DFT results

Zr(MeCp)2Me(OMe) adsorbed on α-cristobalite SiO2(101) with 4.9 single silanols per nm², undissociated, 0.61 molecules/nm² by ωB97M-V//r2SCAN+rVV10 (remark: the same calculation in r2SCAN+rVV10 missed its lab check) -> adsorption energy E_ads (negative = exothermic) -1.18 eV